monoclinic hafnium(IV) oxide (space group P2_1/c), palladium incorporated on the hafnium sublattice, charge -1, spin 1/2, about C1 symmetry, nucleus: Hf with 7 O at 1.99 to 2.30 Å, 3.92 Å from the atom with the most spin; r2SCAN on HSE06 geometries (remark: hardly checked against measurements for such a metal; the isotropic part lacks core polarization); isotropic hyperfine coupling constant of ¹⁷⁷Hf: 8.47 MHz; ¹⁷⁷Hf dipolar HFC A_dip (A∥ = A_iso + 2A_dip): 1.10 MHz